According to r2SCAN, SmNiGe3 in Cmmm has an interband ε2 at 0.5 eV of 31, an interband ε2 at 0.75 eV of 27, an interband ε2 at 1 eV of 22, an interband ε2 at 1.25 eV of 27, an interband ε2 at 1.5 eV of 24 and an interband ε2 at 2 eV of 21.
According to r2SCAN+rVV10, LaSnOSe2 in P4/nmm has an interband ε2 at 0.5 eV of 0.21, an interband ε2 at 0.75 eV of 0.84, an interband ε2 at 1 eV of 1.8, an interband ε2 at 1.25 eV of 4.2, an interband ε2 at 1.5 eV of 6.4 and an interband ε2 at 2 eV of 3.2.